Simulation summary

Within r2SCAN+SOC, the (111) face of antifluorite potassium hexabromoiridate(IV) (11.7 Å film) is found to have a DOS near E<sub>F</sub> (about ±0.2 eV) of 0.539 states/eV per atom. Within r²SCAN, the (001) face of VMo<sub>2</sub> [C2/m, monoclinic] (8.7 Å film) is found to have a DOS near E<sub>F</sub> (about ±0.2 eV) of 0.722 states/eV per atom. The (010) face of Sc<sub>7</sub>Rh<sub>2</sub>Se<sub>2</sub> [Imm2, orthorhombic] (7.0 Å film) was studied in vdW-DF3-opt2, where its DOS near E<sub>F</sub> (about ±0.2 eV) equals 1.271 states/eV per atom. Within r²SCAN, the (110) surface of TiAg2Al [P4/mmm] (6.3 Å film) (remark: doubtful) is found to have a DOS near E<sub>F</sub> (about ±0.2 eV) of 0.534 states/eV per atom. A (100) film of BaSr8Ca4 (about 7 Å thick (on the ordered crystal's own axes), with Eu for the outermost Ca) was studied in EV93, where its DOS near E<sub>F</sub> (about ±0.2 eV) equals 1.242 states/eV per atom, its electron spin polarization in an energy window around E<sub>F</sub> equals 11.44 % and its maximum atom-resolved spin moment equals 6.783 μB. The (110) face of Co<sub>2</sub>PtCu<sub>2</sub> [Immm, orthorhombic] (6.3 Å film) was studied in HSE (remark: doubtful: the cells may be in different spin or electronic states, so their differences needn't come from the stated change), where its DOS near E<sub>F</sub> (about ±0.2 eV) equals 0.336 states/eV per atom, its electron spin polarization in an energy window around E<sub>F</sub> equals -24.37 % and its maximum atom-resolved spin moment equals 2.251 μB. The (100) face of PdZn<sub>3</sub> [I4/mmm, tetragonal] (3.7 Å film) was studied in optB88-vdW (remark: doubtful), where its DOS near E<sub>F</sub> (about ±0.2 eV) equals 0.421 states/eV per atom. Within r²SCAN, α-Ti [P63/mmc] is found to have a DOS near E<sub>F</sub> (about ±0.2 eV) of 0.934 states/eV per atom and a Fermi velocity averaged over the Fermi surface of 3.111 10⁵ m/s. Within r2SCAN+SOC, the (001) surface of Ta6Cr5Mn [Immm] (6.5 Å film) is found to have a DOS near E<sub>F</sub> (about ±0.2 eV) of 0.816 states/eV per atom, a maximum atom-resolved spin moment of 2.633 μB and a highest atom-resolved orbital moment m<sub>L</sub> in absolute value of 0.058 μB. Within BEEF-vdW, the (110) surface of Zr3AlN [Cmcm] (6.4 Å film) is found to have a DOS near E<sub>F</sub> (about ±0.2 eV) of 1.040 states/eV per atom. Pd<sub>2</sub>Sn<sub>4</sub>Sb [R-3m, rhombohedral] was studied in GGA-PBEsol, where its DOS near E<sub>F</sub> (about ±0.2 eV) equals 0.504 states/eV per atom, its Hill-averaged shear modulus G<sub>H</sub> equals 18.17 GPa, its E<sub>Hill</sub> equals 50.71 GPa, its stiffness matrix element C11 equals 106.3 GPa, its stiffness matrix element C12 equals 64.49 GPa and its stiffness matrix element C13 equals 70.99 GPa. The (100) face of SrPd<sub>2</sub>GaSi [P4/nmm, tetragonal] (8.6 Å film) was studied in HSE03 (remark: doubtful), where its DOS near E<sub>F</sub> (about ±0.2 eV) equals 0.530 states/eV per atom. A sheet of IrSnS4 [P2/m] (1 layer) was studied in optB88-vdW, where its DOS near E<sub>F</sub> (about ±0.2 eV) equals 0.902 states/eV per atom. An isolated sheet of Co<sub>2</sub>NiTe<sub>6</sub> [P-31m, trigonal] (1 layer) was studied in r²SCAN (remark: doubtful: the k-mesh, or the interpolation on it, may be too coarse), where its DOS near E<sub>F</sub> (about ±0.2 eV) equals 0.369 states/eV per atom. Within SOGGA, the (001) face of TiNi<sub>4</sub>P<sub>2</sub> [P4<sub>2</sub>/mnm, tetragonal] (7.0 Å film) is found to have a DOS near E<sub>F</sub> (about ±0.2 eV) of 0.869 states/eV per atom. The (110) face of SrSn<sub>4</sub> [Cmcm, orthorhombic] (13.7 Å film) was studied in r²SCAN, where its DOS near E<sub>F</sub> (about ±0.2 eV) equals 0.456 states/eV per atom. The (010) face of La<sub>2</sub>RuFeSi<sub>4</sub> [Amm2, orthorhombic] (10.5 Å film) was studied in GGA-PBEsol, where its DOS near E<sub>F</sub> (about ±0.2 eV) equals 0.722 states/eV per atom, its electron spin polarization in an energy window around E<sub>F</sub> equals -18.37 % and its maximum atom-resolved spin moment equals 1.418 μB. Within r²SCAN, the (11-20) face of GdPtP [P-6m2, hexagonal] (8.2 Å film) is found to have a DOS near E<sub>F</sub> (about ±0.2 eV) of 0.296 states/eV per atom, an electron spin polarization in an energy window around E<sub>F</sub> of 14.80 % and a maximum atom-resolved spin moment of 6.815 μB. Within GGA-PBEsol, the (11-20) surface of Ru4Rh3Ni [P-6m2] (4.0 Å film) is found to have a DOS near E<sub>F</sub> (about ±0.2 eV) of 1.907 states/eV per atom, an electron spin polarization in an energy window around E<sub>F</sub> of -0.42 % and a maximum atom-resolved spin moment of 0.658 μB. Within GGA-PBEsol, TiTa2NbC4 [P4/mmm] (remark: doubtful) is found to have a DOS near E<sub>F</sub> (about ±0.2 eV) of 0.338 states/eV per atom. The (11-20) face of MgLaNi<sub>2</sub>Si<sub>2</sub> [P-3m1, trigonal] (6.1 Å film) was studied in HSE, where its DOS near E<sub>F</sub> (about ±0.2 eV) equals 0.482 states/eV per atom. Within rev-vdW-DF2, a (11-20) film of LaTaSi3 (about 9 Å thick (on the ordered crystal's own axes), with Ge for the outermost Si) is found to have a DOS near E<sub>F</sub> (about ±0.2 eV) of 0.620 states/eV per atom. The (101) face of Ta<sub>5</sub>RhPt<sub>4</sub> [P4/mmm, tetragonal] (11.1 Å film) was studied in r²SCAN, where its DOS near E<sub>F</sub> (about ±0.2 eV) equals 0.819 states/eV per atom. Within HSE, the (11-20) surface of Zr4SiC2P [P-6m2] (5.0 Å film) is found to have a DOS near E<sub>F</sub> (about ±0.2 eV) of 0.257 states/eV per atom.